Calculated properties

Within r²SCAN+U, monoclinic BaMo2(P2O7)2 (C2/c, monoclinic) (remark: the magnetic order is undecided) is found to have a maximum on-site magnetic moment of 1.78 Bohr magnetons, a magnetic polarization J of 0.13 T and a ferromagnetic stabilization energy relative to the lowest competing magnetic order of -1 meV per magnetic atom.
tetragonal Cu2BeO3 (P-4m2, tetragonal) was studied in r²SCAN+U, where its maximum on-site magnetic moment equals 0.65 Bohr magnetons, its magnetic polarization J equals 0.00 T and its ferromagnetic stabilization energy relative to the lowest competing magnetic order equals -20 meV per magnetic atom.